Calculations on Ag2AuSn (I-4m2) with r2SCAN yield an atomic volume of 18.9 A^3/atom.

Calculations on Al6CrNi5 (Cmmm) with r2SCAN yield a nearest-neighbour Ni–Al distance of 2.44 Å and a nearest-neighbour Cr–Al distance of 2.56 Å.

With r2SCAN shifted to the HSE06 gap, we obtain for O7Ti2Zn3 (Cmc2_1) an index of refraction for a-polarized light (589 nm) of 2.32, a refractive index along the b axis at 589 nm of 2.33 and a refractive index along the c axis at 589 nm of 2.34.

Calculations on PbSr3Tl2 (Cmmm) with r2SCAN yield a spectral extent of optical hyperbolicity of 0.00 eV and an average interband ε₂ between 800 and 2500 nm of 36.

Calculations on Sc2CrRu5B2 (P4/mbm) with r2SCAN yield a free-carrier plasma frequency of 3.44 eV, an rms band velocity at the Fermi level of 3.05 ×10⁵ m/s, a figure of merit ρ_0λ of 13.7 ×10⁻¹⁶ Ω m², a minimum plasma energy ħω_p of 2.39 eV, a plasma frequency along the direction where it is highest of 4.90 eV and a resistivity × MFP along the best axis of 7.15 ×10⁻¹⁶ Ω m².

Calculations on PbCe4S8 (C2/m) with r2SCAN+rVV10 yield a DOS at the Fermi level of 1.59 per eV per atom.

Calculations on InHS (C2/m) with r2SCAN+rVV10 yield an energy above the hull (EAH) of 26 meV/atom, an atomization energy per atom of 3.13 eV per atom and a crystallographic density D_x of 3.65 g/cm^3.

Calculations on MnN4PZn2 (I-42m) with r2SCAN shifted to the HSE06 gap yield a calculated energy difference ΔE (absorption onset minus band gap) of 0.24 eV, an optical absorption edge at 10 μm⁻¹ (direct transitions only) of 1.41 eV, an α at 589 nm (direct transitions only) of 16 per μm and an ideal solar cell efficiency for a 0.5 μm thick absorber with direct absorption only of 25.0 %.